DFT results

## Ge4Se3S (space group P-1, triclinic), point defect Si_Se, an ordered alloy, on the 2i site with 3 Ge neighbours at a mean 2.57 Å
r2SCAN+rVV10 results
nearest-neighbor Si-Ge distance (charge state +4): 2.46 Å
displacement of Si from the lattice site in charge state +4: 2.00 Å
nearest-neighbor Si-Se distance (charge state +2): 2.44 Å
displacement of Si from the lattice site in charge state +2: 0.98 Å
nearest-neighbor Si-Ge distance (charge state 0): 2.46 Å
displacement of Si from the lattice site in charge state 0: 0.20 Å